Computed values

Within r²SCAN, InGa2AlAs4 (Pmm2) (+1.6% biaxial strain in the (001) plane, other dimensions held) is found to have an E_strain of 5.802 meV per atom and a mean in-plane stress (negative in compression) of 2.324 GPa.
Within r²SCAN, Sr2GeSe4 (Ama2) (-0.75% biaxial strain in the (001) plane) is found to have an E_strain of 0.525 meV per atom and a mean in-plane stress (negative in compression) of -0.394 GPa.
Within PBEsol, Ba3B2Ti3O12 (P-62m) (+0.8% biaxial strain in the (0001) plane) is found to have an E_strain of 1.372 meV per atom and a mean in-plane stress (negative in compression) of 2.143 GPa.
Within LDA, C15 Co2Yb (+3% biaxial strain in the (001) plane, other dimensions held) (remark: doubtful) is found to have an E_strain of 19.94 meV per atom and a mean in-plane stress (negative in compression) of 7.625 GPa.